Calculated properties

Task: estimate the LAK on r2SCAN geometries result for an O atom (bonded to 1 Ga and 2 Zn at 1.86 to 2.06 Å) in a-InGaZnO4 (defect-free quenched configuration #4) (remark: such values missed their lab check; a learned potential made the glass).
Answer: quadrupole coupling C_Q of ¹⁷O 3.08 MHz